reaction in water with HF and Sn(OH)2(CH3)(OSn(OH)2(CH3)) as reactants and SnF(OH)2(CH3) and Sn(OH)3(CH3) as products, undissociated solutes at 1 mol L⁻¹ in pure water, no explicit solvent molecules by PBE0-D3(BJ)/SMD//B3LYP-D4 (remark: checked against only a few measurements; the continuum hydrates HF too weakly) → Gibbs energy of reaction at 25 °C -45.8 kJ/mol
aqueous reaction H2O + H14Si9 (SMILES [SiH2]1[SiH]2[SiH2][SiH]3[SiH2][SiH]1[SiH2][SiH]3[SiH2]2) → H14OSi9 (SMILES O[Si]12[SiH2][SiH]3[SiH2][SiH]([SiH2][SiH]1[SiH2]3)[SiH2]2) + H2, undissociated solutes at 1 mol L⁻¹ in pure water, no explicit solvent molecules by LC-ωPBE-D3(BJ)/SMD//B3LYP-D4 (remark: checked against only a few measurements) → Gibbs energy of reaction at 25 °C -33.1 kJ/mol